{"compound": "gas-phase reaction e + SeS2 → SeS + S⁺ + 2e", "method": "r²SCAN-D4//ωB97X-D3(BJ)", "remark": "not checked against measurements", "thermochemical onset at 0 K [eV]": 12.89}
{"compound": "beta-Si3N4", "system": "N-site O neighboring O at an interstitial site, charge 0, spin 1/2, on the N site with 3 Si at a mean 1.73 Å, about Cs symmetry, nucleus: Si with 4 N at 1.71 to 1.77 Å, 2.92 Å from the atom with the most spin, mean of 2 alike", "method": "HSE06", "remark": "the isotropic part lacks core polarization", "isotropic part of the ²⁹Si hyperfine tensor [MHz]": 8.48, "²⁹Si anisotropic hyperfine parameter b (with A∥ = a + 2b) [MHz]": -0.81}
{"compound": "two-atom system of uncharged Ne and Y in free space", "system": "pair energy minus the sum of the isolated-atom energies, lowest state found", "method": "scalar-relativistic Hartree-Fock", "remark": "not checked against measurements", "energy relative to the separated atoms at R = 0.2 Å [eV]": 7495.3, "energy relative to the separated atoms at R = 0.25 Å [eV]": 4709.3, "energy relative to the separated atoms at R = 0.3 Å [eV]": 3083.4, "energy relative to the separated atoms at R = 0.35 Å [eV]": 2101.2, "energy relative to the separated atoms at R = 0.4 Å [eV]": 1489.1, "energy relative to the separated atoms at R = 0.45 Å [eV]": 1092.6}
{"compound": "Si(001)-2×1 with all other surface sites capped by H", "system": "band of the Si-Si stretch of SiH3 bonded to Si (mixed with the motion of the slab's own bonds; one mode per cell) at the reacting site after the step Si2H6(g) → Si2H5* + H* (at the two atoms of one dimer (bare Si and bare Si)), cell area 2.4 nm²", "method": "rev-vdW-DF2", "remark": "the product may have lower forms", "average length of the stretching bonds [Å]": 2.348}
{"compound": "RuAl", "space_group": "Pm-3m", "system": "under a constant hydrostatic pressure of 8 GPa, in tension along [111], other stresses relaxed, stress and strain counted from the hydrostatic state", "method": "r²SCAN", "remark": "run without spin, though a magnetic state lies lower at the highest stress", "dilatation at 1% applied strain in tension [%]": 0.5, "dilatation at 2.5% applied strain in tension [%]": 1.2, "dilatation at 5% applied strain in tension [%]": 2.4, "dilatation at 7.5% applied strain in tension [%]": 3.5, "dilatation at 10% applied strain in tension [%]": 4.6, "dilatation at 12.5% applied strain in tension [%]": 5.6}
{"compound": "amorphous In-Ga-Zn oxide (In:Ga:Zn = 3:1:1)", "system": "O atom (bonded to 2 In, 1 Ga and 1 Zn; to 2 In and 1 Ga without the defect; 2.77 Å from the defect) at interstitial H (charge +1; as a hydroxyl; nearest metals Zn at 2.5 Å, In at 2.7 Å, Zn at 2.7 Å, In at 2.8 Å and Zn at 2.8 Å)", "method": "LAK on r²SCAN geometries", "remark": "such values missed their lab check; a learned potential made the glass", "¹⁷O NMR quadrupolar coupling parameter C_Q [MHz]": 2.70}
{"compound": "α-quartz SiO2", "space_group": "No. 154", "system": "Si-site Ge neighboring a native O interstitial, charge state -2", "method": "r²SCAN", "net Bader charge of one oxygen atom located 2.6 Å from the centre of the defect [e]": -1.62, "Bader charge of one O atom 3.0 Å from the defect center (lower value of the 2 types at that distance) [e]": -1.63, "partial charge q from Bader analysis of one O atom 3.0 Å away from the defect center, the higher in signed value of 2 types there [e]": -1.49, "Bader charge of one O atom 3.2 Å from the defect center (lower value of the 2 types at that distance) [e]": -1.63, "partial charge q from Bader analysis of one O atom 3.2 Å away from the defect center, the higher in signed value of 2 types there [e]": -1.50, "net Bader charge of one oxygen atom located 3.3 Å from the centre of the defect [e]": -1.63}
{"compound": "Au", "space_group": "No. 225", "system": "Zn on Au's site at the intrinsic stacking fault on (111)", "method": "RPBE on rescaled r²SCAN geometries (VASP)", "remark": "not checked against measurements", "segregation energy at the site closest to the fault plane (negative = bound) [eV]": -0.014}
{"compound": "corundum (Al2O3)", "system": "Co at an interstitial site, total magnetic moment 1 μB for q = 0 and 0 μB for q = -1", "method": "DD-r²SCAN", "remark": "one charge is never the lowest (negative U); a lower electronic state was found; such values missed their lab check", "Franck–Condon shift dFC in charge state 0, from the geometry of charge state -1 [eV]": 2.10, "Franck–Condon shift dFC in charge state -1, from the geometry of charge state 0 [eV]": 2.57}
{"compound": "clean (100)-oriented TiN surface", "system": "reaction [C5H7O2]* + MoF6 → F* + [C5H7O2]MoF5* at a full inhibitor layer of acetylacetone (enol) (bound by Hacac → C5H7O2* + ½ H2; 3.4 per nm²), 1.78 nm² supercell", "method": "rev-vdW-DF2//r²SCAN+rVV10", "remark": "not checked against measurements; from a constrained structure, not a true saddle; its electronic state is in doubt; the adsorbed precursor is ionized, so this holds only at about one per cell", "activation barrier from the adsorbed state [eV]": 3.19}
{"compound": "an isolated pair of neutral V and Nb atoms", "system": "lowest electronic state found", "method": "scalar-relativistic r²SCAN", "HOMO eigenvalue at an interatomic distance of 0.6 Å [eV]": -3.07, "HOMO eigenvalue at an interatomic distance of 0.7 Å [eV]": -2.80, "HOMO eigenvalue at an interatomic distance of 0.8 Å [eV]": -2.96, "HOMO eigenvalue at an interatomic distance of 0.9 Å [eV]": -4.38, "HOMO eigenvalue at an interatomic distance of 1 Å [eV]": -5.48, "HOMO eigenvalue at an interatomic distance of 1.1 Å [eV]": -4.14}
{"compound": "cubic BAs", "space_group": "F-43m", "system": "interstitial C, charge +1, 1 unpaired electron, no free-carrier scattering, 1e20 defects/cm³", "method": "PBEsol (partly with r²SCAN force constants) + T-matrix and Boltzmann transport", "remark": "the same calculation in r2SCAN missed its lab check on dopants that give free carriers; leaves out scattering by the defect's spin or reorientation; from a small supercell, whose images affect the defect strongly", "mean defect scattering rate of 1.5 THz phonons [ns⁻¹]": 1.1, "mean defect scattering rate of 2 THz phonons [ns⁻¹]": 4.6, "mean defect scattering rate of 3 THz phonons [ns⁻¹]": 67, "mean defect scattering rate of 4 THz phonons [ns⁻¹]": 97, "mean defect scattering rate of 6 THz phonons [ns⁻¹]": 41, "mean defect scattering rate of 8 THz phonons [ns⁻¹]": 38}
{"compound": "amorphous indium zinc oxide with an atomic In:Zn ratio of 1:1", "system": "O atom (bonded to 1 In and 3 Zn at 1.95 to 2.14 Å), pristine, quenched model 2", "method": "LAK on r²SCAN geometries", "remark": "such values missed their lab check; a learned potential made the glass", "¹⁷O NMR quadrupolar coupling parameter C_Q [MHz]": -1.68}
{"compound": "amorphous Ga-Zn oxide (Ga:Zn = 5:1)", "system": "O atom (bonded to 3 Ga at 1.85 to 1.99 Å), defect-free, quenched sample 2", "method": "HSE06 on r²SCAN geometries", "remark": "such values missed their lab check; a learned potential made the glass", "¹⁷O NMR quadrupolar coupling parameter C_Q [MHz]": 5.43}
{"compound": "single Cu adatom on Cu(111) with 25% of the surface-layer atoms replaced by Zn", "method": "r²SCAN+rVV10", "remark": "this method missed its lab check on metal adatoms; the added element's arrangement is assumed", "Ead, free-atom reference (negative for exothermic adsorption) [eV]": -3.115}
{"compound": "amorphous HfO2 with 6.7 OH per nm²", "system": "dichlorobis(cyclopentadienyl)hafnium adsorbed, 1.19 nm² cell, gas at 10 Pa", "method": "transition-state theory on HSE06-D3(BJ)//r²SCAN+rVV10", "remark": "not checked against measurements; one patch of a glass that a learned potential made", "log10 θeq of the intact molecule at 250 °C, neglecting reactions": 0.0}
{"compound": "polar o-phase (Pca21) HfO2 (001) film with 6 layers of metal ions and vacuum on both sides", "system": "polar c axis, 1×2 cell, 2 OH⁻ on the P+ face and 2 H⁺ on the P− face, 1 Mg_Hf + 1 V_O per 52 Å² cell, Mg in the outermost cation layer of the P− face", "method": "r²SCAN+rVV10", "remark": "not checked against measurements; sensitive to the arrangement of H; the k-mesh can miss a band edge", "ionization potential (IP) on the positive-polarization side [eV]": 6.66, "VBM depth below the vacuum level of the negative polar face [eV]": 5.69, "electron affinity (EA) on the face with positive polarisation charge [eV]": 2.48, "depth of the conduction band minimum below the vacuum level of the negative polar face [eV]": 1.51, "computed band gap Eg (counting any surface states) [eV]": 4.2}
{"compound": "neutral hydrolysis of the Si–C bond of the SiC or SiCO model cluster Si(CH2SiH3)(OH)2-CH2SiH3 in water", "system": "direct reaction in pure water with 3 more waters included explicitly, no intermediate adduct", "method": "ωB97M-V/C-PCM//B3LYP-D4", "remark": "this method missed its lab check", "Gibbs energy change ΔG for forming the prereaction complex from the separated reactants at 25 °C [kJ/mol]": 7.8, "Gibbs energy of the transition state relative to the separated reactants (Si-O forms, Si-C breaks and 4 H transfers, 25 °C) [kJ/mol]": 193.8, "Gibbs free energy change from the separated reactants to the product complex at 25 °C [kJ/mol]": -72.1}
{"compound": "one Ir atom on free-standing pristine monolayer GaSe", "method": "RPBE on r²SCAN+rVV10 geometries", "remark": "not checked against measurements; may not be converged; a trap on the path costs more to leave; assumes that the spin changes freely; this method shows no barrier at that structure", "energy barrier for passing through the monolayer from the landing site [eV]": -0.17}
{"compound": "RhAl intermetallic", "space_group": "No. 221", "system": "free-standing 0.81 nm diameter [111] nanowire, modeled as a periodic Al10Rh10 cell of 20 atoms", "method": "r²SCAN", "mean bond-length relaxation (d_relaxed − d_ideal)/d_ideal from the ideal cut [%]": -1.7, "greatest width of the nanowire between atomic centres [Å]": 7.1}
{"compound": "gaseous AlMe2(O2CH)", "system": "name: (formato)dimethylaluminium", "method": "binary-encounter-Bethe (BEB) theory on Hartree-Fock orbitals with an ωB97M-V threshold", "remark": "not checked against measurements", "total electron-impact ionization cross section at the peak [Å²]": 12.7, "electron energy at the peak of the ionisation cross section [eV]": 80}
{"compound": "indium gallium zinc oxide (InGaZnO4)", "space_group": "No. 10", "system": "Zn-site Al, chemically ordered cations, lowest-energy relaxed structure in each charge state", "method": "DD-r²SCAN", "remark": "not checked against measurements", "defect relaxation volume in charge state +1 at EF = E_VBM [Å³]": -2.8, "relaxation volume in charge state +1 with the Fermi level at the conduction band minimum [Å³]": 0.9, "slope of defect formation energy vs. (001) biaxial tensile strain, charge state +1, Fermi level at VBM [meV/%]": 132, "dE^f/dε under [100] uniaxial tension, charge state +1, EF = EV [meV/%]": 39}
{"compound": "gaseous NMe", "system": "name: methylnitrogen", "method": "ωB97X-D3(BJ)", "Hirshfeld charge of the nitrogen atom [e]": -0.12, "sum of Hirshfeld atomic charges over the CH3 ligand [e]": 0.12, "spin population (Hirshfeld) of the nitrogen atom": 1.69, "sum of Hirshfeld atomic spin populations over the methyl ligand": 0.31}
{"compound": "amorphous InGaZnO_x (In/Ga/Zn molar ratio 1/3/6)", "system": "O atom (bonded to 1 In and 3 Zn; 3.09 Å from the defect) at an O vacancy holding one H (charge +1; as H on metal; the missing O was bonded to 1 Ga and 3 Zn; nearest metals Zn at 1.7 Å, Zn at 1.9 Å, Zn at 2.2 Å, Ga at 2.9 Å and Zn at 2.9 Å)", "method": "r²SCAN", "remark": "such values missed their lab check; a learned potential made the glass; the sign means little, as η is near 1", "¹⁷O NMR quadrupolar coupling parameter C_Q [MHz]": -1.88, "EFG asymmetry parameter η": 0.94}